Calculated properties

rutile germanium dioxide, Cu replacing Ge, charge 0, spin 3/2, about Cs symmetry, nucleus: Ge with 6 O at 1.82 to 1.97 Å, 2.95 Å from the atom with the most spin by PBEsol on HSE06 geometries (remark: not a gapped ground state in this method) => ⁷³Ge quadrupolar coupling constant 18.7 MHz, spin density integrated over the atom's Voronoi cell -0.004 electrons